Computed values

TiLiRbF6 in P312, trigonal | r2SCAN | K0: 29 GPa
B-type Dy2O3 | r2SCAN0 (remark: 4f moments left out) | net magnetic moment μ: 0.00 μB per atom
Li2PdO3 in C2/m, (001) surface | r2SCAN (remark: may be polar) | surface energy: 2.39 J m-2
double perovskite WMnBa2O6, temperature: 300, mass of: W, mass: 96.0 | Boltzmann equation in the hybrid HSE06, with W's mass set to 96 (remark: without scattering by spins) | HSE06 phonon thermal conductivity in the b direction at room temperature from Boltzmann transport theory with one element's mass artificially altered: 3.54 W/mK | κph parallel to c at room temperature from the Peierls–Boltzmann equation at the HSE06 level, with one element assigned a different mass: 3.54 W/mK
HgCu2SiTe2Se2 in C2, monoclinic | r2SCAN | λ (r2SCAN, 0.1 holes/atom): 0.31 | logarithmic average phonon frequency ω_log at 0.1 holes per atom in r2SCAN: 9.4 meV | superconducting critical temperature Tc at a hole doping of 0.1 per atom (anisotropic theory, r2SCAN): 0.0 K | superconducting critical temperature Tc at a hole concentration of 0.1 per atom in r2SCAN: 0.0 K
InTe in P6_3/mmc, hexagonal | optB86b-vdW | calculated density: 5.58 g cm⁻³ | energy relative to the most stable decomposition products: 14 meV/atom; vs experimental value: InTe (I4/mcm): density = 6.29 g/cm³ (298 K)
(110)-oriented BaLi2GeTe4 surface in I-42m, tetragonal | r2SCAN | surface energy: 0.34 J m-2
clinopyroxene MgGeO3 in C2/c | DD-r2SCANH with spin-orbit coupling | smallest vertical gap relative to the band gap Eg, both from DD-r2SCANH: 0.13 eV
CoFe4V in P4/mmm, tetragonal | r2SCAN | net magnetic moment μ: 1.74 μB per atom
ZnCa4O5 in R-3m, rhombohedral, temperature: 300 | r2SCAN | κL,c(300 K) from DFT (r2SCAN) + phonon BTE: 1.47 W/mK
ThHf2Co9 in R-3m, (01-12) surface | r2SCAN | surface energy: 2.22 J m-2
Nb2ScO6 in P4_2/mnm, tetragonal | r2SCAN0 | V/N: 11.7 Å3/atom
Fe3Si2O8 in P21/c | r2SCAN | elastic shear modulus: 67 GPa | modulus of elasticity: 172 GPa
MoSc3N4 in P-1, triclinic | r2SCAN | elastic shear modulus: 174 GPa | modulus of elasticity: 419 GPa
InCuSeS in I2_12_12_1, orthorhombic | r2SCAN | calculated density: 5.27 g cm⁻³ | energy relative to the most stable decomposition products: 5 meV/atom | cohesive energy of the solid: 3.54 eV per atom
Ga2MgSe2S2 in R-3m, rhombohedral | HSE06+D3 | computed VBM–CBM gap: 2.51 eV
Sr3Se2S in Cc, monoclinic, temperature: 300, grain: 20, mass of: Sr, mass: 24.3 | Boltzmann equation in r2SCAN+rVV10, with Sr's mass set to 24.3 | Γ_4ph/Γ_total of heat-carrying phonons at room temperature (r2SCAN, BTE, mass of one element changed): 8.1 % | κ-weighted median phonon MFP at room temperature with mass substitution on one element (Boltzmann transport, r2SCAN meta-GGA): 13.3 nm | lattice thermal conductivity along the a axis at room temperature from the Boltzmann transport equation in r2SCAN with the atomic mass of one element changed: 2.31 W/mK | κl,b (300 K, BTE, r2SCAN, mass substitution on one element): 2.05 W/mK | phonon thermal conductivity in the c direction at room temperature from the BTE with r2SCAN force constants and one element assigned a different mass: 2.39 W/mK | orientationally averaged lattice thermal conductivity κ_lat with boundary scattering in 20 nm grains and the mass of one element changed (r²SCAN-BTE, T = 300 K): 1.27 W/mK
ThNi2B2 in I4/mmm | r2SCAN | K0: 160 GPa
(112)-oriented GaMnCuS3 surface in I-42d, tetragonal | r2SCAN (remark: may be polar) | surface energy: 0.70 J m-2
NbMg2N3 in C2/c, monoclinic | HSE06 | computed VBM–CBM gap: 2.38 eV
Hg2Ti4ON in P-3m1, trigonal | the bands' velocities (r2SCAN, with PBEsol's spin-orbit correction) | r2SCAN plasma energy including any spin-orbit correction: 3.26 eV
Sc2Ge2O7 in P2_1/c, monoclinic | G0W0 with spin-orbit coupling | computed VBM–CBM gap: 6.97 eV
(111)-oriented Zr3Y2Si4 surface in P4_12_12, tetragonal | r2SCAN | surface energy: 1.83 J m-2
MgTa2O6 in P42/mnm | r2SCAN | clamped-ion permittivity ε∞ computed with the r2SCAN functional: 4.68
Sc2AsS in R-3m, wavelength: 633, thickness: 10 | r2SCAN | plasma energy (minimum over polarisation directions): 4.85 eV | principal plasma energy ratio ħω_p,mid/ħω_p,max: 0.95 | reflectance at 633 nm: 25 % | localized surface plasmon resonance quality factor −ε1/ε2 at 633 nm: 0.00 | CIELAB L*: 60 | color coordinate a*: -3
(110)-oriented SnBa4Sb surface in I4mm, tetragonal | r2SCAN | IP: 1.91 eV
Fe4VTi5 in R-3m, rhombohedral | r2SCAN | V/N: 13.3 Å3/atom
AlLiSe2 in I-42d, tetragonal | HSE06 | κph(300 K) along a from HSE06 Boltzmann transport calculations: 10.97 W/mK | κph,b (300 K, HSE06 BTE): 10.97 W/mK | lattice part of the thermal conductivity parallel to c at room temperature (Boltzmann transport theory, HSE06 hybrid DFT): 14.48 W/mK | phonon mean free path at 50% cumulative lattice thermal conductivity at room temperature (BTE, HSE06): 144.8 nm | orientation-averaged phonon thermal conductivity at room temperature excluding phonon-isotope scattering (BTE with the HSE06 hybrid functional): 12.81 W/mK | HSE06-BTE ratio of four-phonon to total scattering for heat-conducting modes at room temperature: 12.5 %
YMn2O5 in Pbam | r2SCAN+U | maximum local magnetic moment: 3.27 μB | magnetization: 0.00 T | ferromagnetic stabilization energy relative to the lowest competing magnetic order: -7 meV per magnetic atom; vs experimental value: YMn2O5 (phase not stated): ordered moment = 2.78 μB (for Mn, 4.2 K, Mn4+ site, helical order, neutron diffraction)
MgCa3O4 in Cmmm, orthorhombic | r2SCAN | κ_lat along the a axis at room temperature from the phonon Boltzmann equation in r2SCAN: 7.49 W/mK | b-axis lattice thermal conductivity at room temperature from the Boltzmann transport equation with r2SCAN: 6.84 W/mK | κL,c(300 K) from DFT (r2SCAN) + phonon BTE: 7.61 W/mK | Λ at κ_cum/κL = 0.5 (r2SCAN phonon BTE, 300 K): 35.7 nm | lattice contribution to the thermal conductivity at room temperature (directional average, single isotope per element, r2SCAN + BTE): 7.37 W/mK | Γ_4ph/Γ_total of heat-carrying phonons at room temperature (r2SCAN, BTE): 22.0 %
Sc2Rh3Zn in P-3m1 | r2SCAN | calculated density: 8.38 g cm⁻³ | energy relative to the most stable decomposition products: -16 meV/atom | DOS at EF: 0.24 per eV per atom
K8As2Te in R-3m, rhombohedral | HSE06 | computed VBM–CBM gap: 0.96 eV